{"formula": "SrCaTiPtO6", "sg": "I-4", "xc": "DFT-r2SCAN", "remark": "doubtful: the cell and its end members may not have kept one structure", "energy of mixing ΔE_mix (reference states: Sr2TiPtO6 and Ca2TiPtO6, both in space group I4/m) [meV atom⁻¹]": 5.851}